Calculated properties

formula; symmetry; theory; result; experimental value
PbSnO₃; P4mm, #99; rev-vdW-DF2; "calculated density 8.879 g/cm^3; ⟨dNN⟩ 2.152 Å; lattice parameter a 4.102 Å; c 4.155 Å; mean first-shell distance at the Sn site 2.018 Å"; PbSnO3 (phase not stated): density = 8.1 g/cm³
Li₄AgInPb₂; R3̄m, #166; PBEsol; "calculated density 7.385 g/cm^3; ⟨dNN⟩ 2.834 Å; lattice parameter a 4.726 Å; c 23.18 Å; average distance from the Pb site to its 14 nearest neighbors 3.088 Å"; -
Li₃NbS₄; P4̄3m, #215; PBEsol; "calculated density 1.847 g/cm^3; ⟨dNN⟩ 2.358 Å; lattice parameter a 6.014 Å; average distance from the Li site to its 4 nearest neighbors 2.512 Å"; Li3NbS4 (rock salt): density = 2.92 g/cm³ (powder, mechanochemically prepared, may contain amorphous phase, gas pycnometry)
VNbO₄; Cmmm, #65; PBEsol; "calculated density 5.341 g/cm^3; ⟨dNN⟩ 1.971 Å; lattice parameter a 6.568 Å; length of lattice vector b 6.660 Å; c 2.954 Å; average distance from the V site to its 6 nearest neighbors 1.966 Å"; -